α-quartz SiO2, Ge–O complex (Ge(Si)–O(i)), charge +1, spin 1/2, about C1 symmetry, nucleus: Si with 4 O at 1.57 to 1.76 Å, 2.47 Å from the atom with the most spin by r2SCAN on HSE06 geometries => net spin on the atom (in its Voronoi cell) -0.003 electrons
diamond cubic Si in Fd-3m, Pd on Si's site, charge +1, spin 1/2, about C3v symmetry, nucleus: Si with 3 Si at 2.34 Å and 1 Pd at 2.40 Å, with the most spin by HSE => net spin on the atom (in its Voronoi cell) 0.292 electrons, net s spin on the atom (in its PAW sphere) 0.013 electrons, net p spin on the atom (in its PAW sphere) 0.115 electrons
rutile SnO2 in P42/mnm, Al substitutional on Sn (AlSn), charge +1, spin 1, about C1 symmetry, nucleus: Sn with 6 O at 2.03 to 2.25 Å, 2.25 Å from the atom with the most spin, mean of 2 alike by r2SCAN on HSE06 geometries => net spin on the atom (in its Voronoi cell) -0.007 electrons
beta-Si3N4, Mg–H complex (Mg(Si)–H(i)), charge 0, spin 1/2, about Cs symmetry, nucleus: Si with 4 N at 1.73 to 1.74 Å, 3.33 Å from the atom with the most spin, mean of 2 alike by PBEsol on HSE06 geometries => net spin on the atom (in its Voronoi cell) 0.002 electrons
m-HfO2, F–vacancy complex (FO–VO), charge 0, spin 1/2, on the O site with 4 Hf at a mean 2.20 Å and the O site with 3 Hf at a mean 2.08 Å, about C1 symmetry, nucleus: Hf with 7 O at 2.04 to 2.26 Å, 5.75 Å from the atom with the most spin by DD-PBE0 on HSE06 geometries => net spin on the atom (in its Voronoi cell) 0.008 electrons
4H-SiC in P63mc, F–N complex (F(C)–N(i)), 4H polytype, charge +1, spin 1/2, on the hexagonal site of C, about Cs symmetry, nucleus: Si with 3 C at 1.85 to 1.89 Å and 1 N at 1.86 Å, 1.86 Å from the atom with the most spin, mean of 2 alike by DD-PBE0 on HSE06 geometries (remark: a lower, rearranged state exists) => net spin on the atom (in its Voronoi cell) -0.002 electrons
zinc-blende GaP, vacancy–vacancy complex (VGa–VP), charge -3, spin 1/2, about Cs symmetry, nucleus: P with 4 Ga at 2.35 to 2.39 Å, 2.39 Å from the atom with the most spin, mean of 2 alike by HSE => net spin on the atom (in its Voronoi cell) 0.058 electrons, net s spin on the atom (in its PAW sphere) 0.006 electrons, net p spin on the atom (in its PAW sphere) 0.021 electrons, net d spin on the atom (in its PAW sphere) 0.003 electrons
monoclinic HfZrO4 (hafnium zirconium oxide) in Pc, La substitutional on Hf (LaHf), polar orthorhombic phase, Hf and Zr in alternate (001) planes, charge +2, spin 3/2, about C1 symmetry, nucleus: La with 8 O at 2.29 to 2.95 Å, part of the defect, 4.66 Å from the atom with the most spin by r2SCAN on HSE06 geometries (remark: a lower, rearranged state exists; the defect's images may have set the spin's place) => net spin on the atom (in its Voronoi cell) 0.045 electrons
cubic Y2O3, N substitutional on O (NO), charge +3, spin 1, about C1 symmetry, nucleus: Y with 5 O at 2.15 to 2.38 Å and 1 N at 2.45 Å, 2.45 Å from the atom with the most spin by r2SCAN on HSE06 geometries (remark: this charge is never the stable one) => net spin on the atom (in its Voronoi cell) 0.023 electrons
zinc-blende GaAs in F-43m, vacancy on the Ga sublattice (VGa), charge -1, spin 1, about C3v symmetry, nucleus: Ga with 4 As at 2.44 to 2.47 Å, 2.44 Å from the atom with the most spin, mean of 3 alike by HSE (remark: probably depends on the cell's size) => net spin on the atom (in its Voronoi cell) 0.009 electrons, net s spin on the atom (in its PAW sphere) -0.003 electrons, net p spin on the atom (in its PAW sphere) 0.001 electrons, net d spin on the atom (in its PAW sphere) 0.006 electrons